Compound	Space group	System	Method	Remark	Result
monoclinic CoMg4	C2/c	-	LDA	-	magnetic moment 0.15 Bohr magnetons per atom
tetragonal Bi2O2Te	I4/mmm	Mg substituting for Bi (Mg_{Bi}), 5.56% Mg substitution	HSE06	-	computed largest energy gap near the Fermi level 0.334 eV; computed HOMO-LUMO energy gap ΔE_HL 0.000 eV
MgMnCu2S4	I-42m	(100) surface, 5.3 Å film	HSE06	-	ionization energy 5.79 eV
L12 Pt3Ti	Pm-3m	Rh substituting for Pt (Rh_{Pt}), substitution level 1/24	HSE06	-	DOS within ~0.4 eV of E_F 0.253 states/eV per atom
ScBiS3	P21/m	(100) surface, 18.3 Å film	optB86b-vdW	-	E_vac − E_CBM 6.04 eV
tetragonal CoTi2	I4/mcm	neutral Ti antisite on the Co site (Ti_{Co}), 24-atom cell, Co-rich growth conditions	MS-PBEl	doubtful: it includes the strain energy of another functional's geometry	defect formation energy 2.68 eV
W4Mo3	C2/m	(110) surface, 4.3 Å film	PBEsol	-	computed band-gap energy 0.00 eV
full-Heusler AlMn2Ti	-	In substituting for Al (In_{Al}), substitution level 1/8	PBEsol	doubtful	substitutional energy 1.37 eV
rhombohedral KScSe2(11-20) slab	R-3m	slab thickness = 5.9 Å	PET-MAD-S 1.6 (machine-learned potential)	-	surface formation energy 0.64 J/m²
orthorhombic B2CoMo2(100) slab	Immm	slab thickness = 11.0 Å	r2SCAN	-	electron work function 4.43 eV
monoclinic Cd3Hg2Se2Te3	Cm	-	PET-OMAD-S (machine-learned potential)	-	polycrystalline shear modulus in the Voigt-Reuss-Hill approximation 13.47 GPa; Young's modulus E in the Hill approximation 36.65 GPa; ν_H 0.360; polycrystalline longitudinal sound velocity 3.042 km/s; transverse wave speed c_T in a polycrystalline solid 1.423 km/s; Debye temperature (elastic) 150.4 K
monoclinic Ca2Fe2Ge2N(010) slab	C2/m	slab thickness = 3.9 Å	r2SCAN	-	computed band-gap energy 0.00 eV
orthorhombic Fe2RbTe3	Cmcm	neutral vacancy on the Rb sublattice (V_{Rb}), cell size N_atoms = 24	TM	-	DOS within ~0.4 eV of E_F 0.547 states/eV per atom; total spin moment per cell 0.001 μB; largest local magnetic moment (spin contribution) 2.442 μB
tetragonal Mo2RhV3(110) slab	P4/mmm	slab thickness = 4.3 Å	WC	-	DOS within ~0.2 eV of E_F 1.382 states/eV per atom
tetragonal GdRbTe4	P4/nbm	Bi substituting for Te (Bi_{Te}), substitution level 1/16	PBEsol	doubtful	total spin moment per cell 27.22 μB; largest local magnetic moment (spin contribution) 6.952 μB
monoclinic Ag4PdSn(010) slab	C2/m	slab thickness = 8.5 Å	mBEEF	doubtful: it includes the strain energy of another functional's geometry	surface formation energy 0.76 J/m²